{"compound": "GaYN2", "space_group": "P4/mmm", "method": "DFT (LDA)", "remark": "doubtful: it includes the strain energy of another functional's geometry", "heat of formation [eV/atom]": -1.0}
{"compound": "Y2AlBN4", "space_group": "Cm", "method": "MACE-MPA-0 (machine-learned potential)", "heat of formation [eV/atom]": -1.1}
{"compound": "WMoNi5Ir", "space_group": "Amm2", "method": "DFT-PBEsol", "heat of formation [eV/atom]": -0.1}
{"compound": "spinel cadmium indate", "method": "MACE-MPA-0 (machine-learned potential)", "heat of formation [eV/atom]": -1.6}
{"compound": "YScInN3", "space_group": "Cmcm", "method": "PET-OMAD-S (machine-learned potential)", "heat of formation [eV/atom]": -1.2}
{"compound": "TiSnSe4", "space_group": "Imma", "method": "PBE+rVV10L", "heat of formation [eV/atom]": -0.7}
{"compound": "zinc germanium nitride", "space_group": "R-3m", "method": "PBE+D3(BJ)", "heat of formation [eV/atom]": -0.1}
{"compound": "TiNb2N3", "space_group": "C2/c", "method": "PET-MAD-S 1.6 (machine-learned potential)", "heat of formation [eV/atom]": -1.4}
{"compound": "Li2SeO3", "space_group": "Cc", "method": "DFT (LDA)", "remark": "doubtful", "heat of formation [eV/atom]": -1.8, "measured": "Li2SeO3 (phase not stated): formation enthalpy = -1.7823 eV/atom (298 K, solution calorimetry)"}
{"compound": "Ag2YTe2F", "space_group": "Cmmm", "method": "PET-MAD-S 1.6 (machine-learned potential)", "heat of formation [eV/atom]": -1.3}
{"compound": "SnPtS2Te2", "space_group": "Cm", "method": "DFT-r2SCAN", "remark": "doubtful: it includes the strain energy of another functional's geometry", "heat of formation [eV/atom]": -0.3}
{"compound": "PbSi4C5", "space_group": "I-4m2", "method": "DFT-PBE", "heat of formation [eV/atom]": 0.2}
{"compound": "Sc2VCo2Si3", "space_group": "Cmcm", "method": "DFT-PBE", "heat of formation [eV/atom]": -0.7}
{"compound": "KAu3S2", "space_group": "C2/m", "method": "optB88-vdW", "remark": "doubtful: it includes the strain energy of another functional's geometry", "heat of formation [eV/atom]": -0.4}
{"compound": "ScGaN2", "space_group": "Fd-3m", "method": "DFT-PBE", "remark": "doubtful: it includes the strain energy of another functional's geometry", "heat of formation [eV/atom]": -0.9}
{"compound": "Sc3Ti2N3O4", "space_group": "I-4m2", "method": "SevenNet-l3i5 (machine-learned potential)", "heat of formation [eV/atom]": -2.2}